DFT results

In2AlGaP4 [Cm, no. 8], (0 1 0) surface plane, 10.1-Å-thick slab by PBE0@PBE -> EA 3.70 eV
copper silver sulfide [Cmcm, no. 63], (0 1 0) surface plane, 13.7-Å-thick slab by PET-OMAD-S+D3(BJ) (machine-learned potential) -> surface energy γ 0.87 J/m²